Simulation summary

At the HSEsol level, a sheet of AgCuI2 (P21/m) (2 layers) shows an ionization energy of 5.92 eV.

At the PBEsol level, a (100) film of Tl2PbSnTe4 (about 7 Å thick ({0001} on the underlying hexagonal axes), with Cs for the outermost Tl) shows a mean distance to the nearest neighbour of 3.123 Å, a height between the outermost atoms of 7.903 Å and a distance from a replaced site to the nearest atom of the rest of the film of 3.483 Å.